Bi$_{3}$As$_{5}$Te$_{6}$ (No. 6) was studied in r2SCAN meta-GGA, where its atomic volume equals 30 Å3/atom. Within r2SCAN meta-GGA, Ta$_{2}$Au (No. 129) is found to have an atomic volume of 18 Å3/atom. YPtAu$_{2}$ (No. 139) was studied in SevenNet-0 (machine-learned potential), where its atomic volume equals 19 Å3/atom. Within GGA-PBEsol, YAgAl (P-6m2) is found to have an atomic volume of 21 Å3/atom. ScPt$_{2}$Ge (No. 63) was studied in GGA-PBEsol, where its atomic volume equals 16 Å3/atom. BaCa$_{2}$Au$_{2}$ (No. 36) was studied in r2SCAN meta-GGA, where its atomic volume equals 32 Å3/atom. Within MACE-MPA-0 (machine-learned potential), B$_{8}$C$_{4}$SeS$_{3}$ (No. 5) is found to have an atomic volume of 10 Å3/atom. Within SevenNet-l3i5+D3(BJ) (machine-learned potential), In$_{2}$HfSiO$_{7}$ (No. 8) is found to have an atomic volume of 14 Å3/atom.